monoclinic AlGa₂S₃ (Cm) was studied in TPSSh (remark: doubtful: it includes the strain energy of another functional's geometry), where its mixing energy relative to GaS and AlS in the C2/m structure equals -9.860 meV per atom.